According to r2SCAN, polar orthorhombic (Pca21) HfO2 with Sr on 6.25% of the cation sites and compensating vacancies on 3.12% of the O sites ((111) film at 0% biaxial strain, one quasi-random Hf30Sr2O62 cell) (remark: not checked against measurements) has a mean static permittivity (at fixed strain) of 22.0, a static permittivity normal to the film (at fixed strain) of 22.9, a mean optical permittivity of 4.60, a static permittivity along the long axis a (at fixed strain) of 20.3, a static permittivity along b (at fixed strain) of 22.4 and a static permittivity along the polar axis c (at fixed strain) of 23.2.
According to r²SCAN+rVV10, the polar Pca2₁ phase of Hf<sub>0.5</sub>Zr<sub>0.5</sub>O<sub>2</sub> with 6.25 cat.% La and compensating vacancies on 1.56% of O sites (clamped to the polar phase's (001) plane at 0% biaxial strain, in its own lowest orientation, one quasi-random Hf15Zr15La2O63 cell) has a mean Bader charge of La of 2.14 e, a mean Bader charge of Hf of 2.73 e, a mean Bader charge of Zr of 2.68 e and a mean Bader charge of O of -1.36 e.
At the detailed balance with unit sticking on r²SCAN+rVV10//rev-vdW-DF2 level, CH3Br adsorbed on Si-terminated NbSi2(10-12) (remark: the same calculation in rev-vdW-DF2 missed its lab check on binding energies) shows a log10 of the desorption rate constant in s⁻¹ (200 °C) of 9.9, a log10 of the desorption rate constant in s⁻¹ (300 °C) of 10.8 and a log10 of the desorption rate constant in s⁻¹ (400 °C) of 11.3.
At the LDA level, polar orthorhombic (Pca21) HfO<sub>2</sub> with 6.25% Ce on the cation sites, the dopants filling adjacent cation planes in turn, normal to the b axis (stress-free, Hf30Ce2O64 cell, uniform polarization reversal with the polar and spacer layers swapping roles) (remark: not checked against measurements; another path to the same state is lower) shows a switching barrier of 129.7 meV per formula unit.
According to ωB97M-V//ωB97X-D3(BJ), the gas-phase ion-pair formation e⁻ + Me2C=CH2 → CH3C(CH2)2⁺ + H⁻ + e⁻ (parent molecule: isobutene) (remark: not checked against measurements) has a thermochemical threshold energy at 0 K of 10.79 eV.
At the HISS level, a hole-induced peroxide defect (self-trapped holes, net charge +2) in amorphous In-Ga-Zn oxide of atomic ratio In:Ga:Zn = 10:1:1 (on atoms within a few Å of an O site at the top of the valence band, originally bonded to Ga at 1.90 Å, Zn at 2.07 Å, In at 2.20 Å, In at 2.27 Å) (remark: a learned potential made the glass; not checked against measurements, and a related check on crystals missed; one site in one model) shows a transition level below conduction band (+2/0) of 1.35 eV and a transition level above valence band (+2/0) of 1.49 eV.
At the DD-PBE0 level, molecular O<sub>2</sub> at an interstitial site in a-In-Zn-O (In:Zn atomic ratio 2:1) (remark: a learned potential made the glass; not checked against measurements, and a related check on crystals missed) shows a standard deviation over sites beside voids of the effective correlation energy U of 0.48 eV.
At the RPBE//r²SCAN+rVV10 level, the etch step *ReO + *O → ReO2(g) (the Re is an adatom, and takes O from the terrace) on Re(0001) with 8.6×10¹⁴ cm⁻² O adsorbed on the terrace (1.05 nm² cell) (remark: not checked against measurements; a structure isn't fully relaxed) shows a reaction energy (to the adsorbed products, before desorption) of 0.42 eV.
At the r²SCAN on r²SCAN+rVV10 geometries level, a C atom (bonded to H, 2 C and N; one of 2 alike) of intact adsorbed SiH3(NiPr2) on non-crystalline Al<sub>2</sub>O<sub>3</sub> carrying 7.2 fluorine atoms per nm² of surface (coverage 0.90 per nm²) (remark: one small patch, and a learned potential made the glass; the surface is metastable, as it has a lower form; a bond of the surface opens) shows a Bader charge of C (ground state) of 0.28 e, a Bader charge of C (with the core hole, counting its charge) of -0.74 e, an adsorbate's gain of Bader electrons with the core hole (which overstates the charge transfer) of 0.09 and a range of the initial-state C 1s shifts over the like atoms (highest less lowest) of 0.25 eV.
At the r²SCAN + Landauer transport level, Al impurity at the bcc Mo Σ5 (310)[001] symmetric tilt GB (substituting for Mo, 1.27 solute atoms per nm²) (remark: this method missed its lab check on pure metals' clean boundaries; may not be converged) shows a specific resistance added to the clean boundary's of 0.149 fΩ m², a specific resistance of 0.817 fΩ m², a mean electron reflection probability of 50.0 % and a Landauer conductance per area of 0.6128 ×10¹⁵ S/m².
According to ωB97M-V//r²SCAN+rVV10, the reaction O-H* + HfCp(NMe2)3 → O-Hf(C5H5)(NMe2)2* + HNMe2 (first ligand exchange) on hydroxylated monoclinic-phase HfO<sub>2</sub> (-111), OH site density 2.3 per nm² terminal plus 2.3 per nm² bridging (1.31 nm² cell) (remark: not checked against measurements; includes a rearrangement after desorption; other bonds change too) has a desorption energy of the gaseous product of -0.36 eV.
According to PBEsol, W replacing Si in cobalt disilicide (Fm-3m) (remark: not checked against measurements) has a formation energy relative to that of W's most stable site (extreme Co-rich limit, where a native defect costs no energy) of 0.06 eV, a formation energy relative to that of W's most stable site (extreme Si-rich limit, where a native defect costs no energy) of 0.49 eV and a formation energy relative to that of W's most stable site (chemical potentials midway between their two extremes) of 0.28 eV.
At the r²SCAN+rVV10 level, O<sub>3</sub> on 1 ML fcc-site H preadsorbed on Ru(0001) (coverage 0.99 per nm², intact) (remark: at best metastable, as a reacted form is lower in r2SCAN+rVV10; a bond of the surface opens) shows a deformation energy of the surface of 1.18 eV, a deformation energy of the adsorbate of 1.19 eV, an interaction energy of the deformed adsorbate and surface of -4.02 eV, a nonlocal dispersion term of the adsorption energy of -0.30 eV, a zero-point energy change on adsorption of 0.04 eV and a highest harmonic wavenumber of the adsorbate of 828 cm-1.
According to LC-ωPBE-D3(BJ)/SMD//B3LYP-D4, peracetic acid (PAA) oxidation of the Si–Si bond of the Si model cluster Si(SiH<sub>3</sub>)<sub>2</sub>F–SiH<sub>3</sub> in aqueous solution (3 further explicit waters, etchant at 1 mol/L, multistep oxidation) (remark: this method missed its lab check; in ωB97M-V/SMD it lies below a neighboring minimum, so is no barrier from that side) has a Gibbs energy of the first transition state relative to the separated reactants (Si-O forms and 2 H transfers, 25 °C) of 43.8 kJ/mol.
According to LAK on r²SCAN geometries, a Ga atom (bonded to 5 O; 3.37 Å from the defect) at an O vacancy (charge +2; the missing O was bonded to 2 In and 1 Zn; nearest metals Zn at 2.1 Å, In at 2.2 Å, In at 2.4 Å, Ga at 3.1 Å and Ga at 3.4 Å) in amorphous InGaZnO4 (remark: such values missed their lab check; a learned potential made the glass; the sign means little, as η is near 1) has a quadrupole coupling C_Q of ⁷¹Ga of -10.6 MHz.
At the r²SCAN + SOC + Boltzmann transport level, D022 HfAl<sub>3</sub> (D022 structure) (remark: the same calculation in r2SCAN missed its lab check) shows a phonon-limited resistivity at 295 K (along a) of 9.21 μΩ cm, a phonon-limited resistivity at 295 K (along c) of 10.0 μΩ cm and a phonon-limited resistivity at 295 K (averaged over directions) of 9.46 μΩ cm.
According to RPBE//r²SCAN+rVV10, (111)-oriented bixbyite In<sub>2</sub>O<sub>3</sub> with 5.1 oxygen atoms per nm² of its clean surface exchanged for fluorine at 2 F per O (1.78 nm² cell) (remark: a rebuilt layer, which a real surface needn't reach) has a shift of the vacuum level from the unmodified surface (against the potential deep in the slab) of 0.66 eV.
At the PBEsol ΔSCF on r²SCAN+rVV10 geometries level, a Cl atom (in Cl3Ti; bonded to Ti, and to Ti of the surface) of the adsorbed product of the step O-H* + TiCl4 → O-TiCl3* + HCl on hydroxylated anatase TiO<sub>2</sub> (001) facet with 4.7 singly coordinated OH groups per nm² (coverage 0.78 per nm²) (remark: not checked against measurements; the real surface's full reconstruction is left out; the product may have lower forms) shows a core-level Cl 2p3/2 binding-energy shift (relative to Cl bonded to Ti in gaseous TiCl4) of -1.87 eV.
According to LAK on r²SCAN geometries, an O atom (of a hydroxyl; neighbours Zn at 2.00 Å (which has 4 O), Zn at 2.07 Å (4 O), In at 2.22 Å (5 O); H at 0.983 Å; 0.98 Å from the defect) at an O vacancy holding two H (charge +2; as one H on metal and a hydroxyl; the missing O was bonded to 1 In and 3 Zn; nearest metals Zn at 1.9 Å, Zn at 2.2 Å, In at 2.3 Å, Zn at 2.8 Å and Zn at 3.1 Å) in indium zinc oxide (amorphous, 1 In per 5 Zn) (remark: such values missed their lab check; a learned potential made the glass) has a quadrupole coupling C_Q of ¹⁷O of -5.02 MHz and a field-gradient asymmetry η of 0.39.
According to r²SCAN on HSE06 geometries, Fe on Si's site in diamond cubic Si (Fd-3m) (charge 0, spin 2, about Cs symmetry, nucleus: Si with 4 Si at 2.33 to 2.36 Å, 3.9 Å from the atom with the most spin, mean of 2 alike) (remark: the isotropic part lacks core polarization) has an isotropic ²⁹Si hyperfine coupling a of -5.18 MHz and an axial ²⁹Si hyperfine coupling b (A∥ = a + 2b) of -1.05 MHz.
At the RPBE ΔSCF on r²SCAN+rVV10 geometries level, a C atom (in C8H13Pt; bonded to 3 C and Pt) of reacted Pt(MeCp)Me3 (split into C8H13Pt (on Si) and CH3 (on Si)) on clean NiSi(010) slab (Miller indices referred to the Pnma cell with b shortest) (coverage 0.89 per nm²) (remark: not checked against measurements; the thin slab distorts; the surface is metastable, as it has a lower form; other products may be lower; a charge-transfer final state, so the main line may lie higher) shows a core-level C 1s binding-energy shift (relative to C bonded to 3 C and Pt in gaseous Pt(MeCp)Me3, after adding the adsorbate-free surface's work function) of -0.84 eV.
At the r²SCAN+rVV10 with HSE06 band edges level, H replacing Se in orthorhombic diantimony triselenide (on the 4c site with 3 Sb neighbours at a mean 2.87 Å) (remark: this method missed its lab check) shows a transition level above valence band (+1/-1) of 0.98 eV and a transition level below conduction band (+1/-1) of 0.43 eV.
At the r²SCAN+rVV10 level, one H2 molecule in low-density non-crystalline SiO<sub>2</sub> (at one cell's bottleneck, in a ring of 9 Si and 9 O atoms, centred 2.68 Å from the nearest atom of the undisturbed glass, closest contact H to O 2.52 Å) (remark: the glass is a bond-switching model; one of the path's saddles is unconfirmed, so the barrier may be too low) shows a length of the hop over the barrier of 3.9 Å, a largest net move of an atom of the glass in the hop over the barrier of 0.0 Å, a barrier of that single hop from its shallower side (at coarser settings) of 0.07 eV and a barrier of that single hop from its deeper side (at coarser settings) of 0.08 eV.
According to r²SCAN-D4//ωB97X-D3(BJ), the gas-phase ion-pair formation e⁻ + TaF4(OtBu) → TaF3(OtBu)⁺ + F⁻ + e⁻ (remark: not checked against measurements) has a thermochemical threshold energy at 0 K of 9.09 eV.